First-principles data

When Sr5HgSi2 (I4/mcm) is calculated with r2SCAN, the volume is 34.2 Å³/atom.

When CuCa4 (C2/m) is calculated with r2SCAN, the density is 2.13 g/cm³, the energy above competing phases is 47 meV/atom, the cohesive energy is 2.46 eV/atom and the states at Fermi level is 0.81 per eV per atom.

When Al3Fe14Dy2 (10-11) (R3m) is calculated with r2SCAN, the surface energy is 1.77 J/m2.

We ran r²SCAN+U+rVV10 on CoCu2TeO6 (I2_12_12_1) and found that its share of the heat-carrying phonons' scattering that is by four-phonon collisions at 300 K by the Boltzmann equation in r2SCAN+U is 19.0 % and its free path beyond which half of the heat is carried at 300 K by the Boltzmann equation in r2SCAN+U is 33.6 nm.

We ran a symmetry test for piezoelectricity on Ni2CoP2O8 (P2_1/c) and found that its largest harvesting figure e31,f²/ε is 0.0 GPa, its hydrostatic piezoelectric coefficient is 0.0 pC/N, its largest piezoelectric shear coefficient is 0.0 pC/N and its largest coupling of a shear thickness vibration is 0.0 %.

When Pd3Se8 (R-3) is calculated with r2SCAN, the resistivity at 300 K of a square wire 8 nm wide in r2SCAN, with any correction for spin-orbit coupling is 123.4 μΩ cm, the Drude lifetime of the electrons at 300 K is 6.12 fs, the phonon-limited resistivity at 77 K by Ziman's formula in r2SCAN, with any correction for spin-orbit coupling is 18.32 μΩ cm, the plasma energy in r2SCAN is 2.86 eV, the rise of the phonon-limited resistivity with temperature at 300 K in r2SCAN, with any correction for spin-orbit coupling is 0.352 % per K and the ratio of the highest to the lowest resistivity by direction in r2SCAN, with any correction for spin-orbit coupling is 1.11.

We ran r2SCAN on InV5C2 (012) (Immm) and found that its surface energy is 2.24 J/m2.

We ran r2SCAN on Mg2HgCdS4 (I-42m) and found that its lattice thermal conductivity along a at 300 K by the Boltzmann equation in r2SCAN is 4.74 W/(m K), its lattice thermal conductivity along b at 300 K by the Boltzmann equation in r2SCAN is 4.74 W/(m K), its lattice thermal conductivity along c at 300 K by the Boltzmann equation in r2SCAN is 2.11 W/(m K), its free path beyond which half of the heat is carried at 300 K by the Boltzmann equation in r2SCAN is 16.4 nm, its mean lattice thermal conductivity with one isotope of each element at 300 K by the Boltzmann equation in r2SCAN is 3.93 W/(m K) and its share of the heat-carrying phonons' scattering that is by four-phonon collisions at 300 K by the Boltzmann equation in r2SCAN is 24.0 %.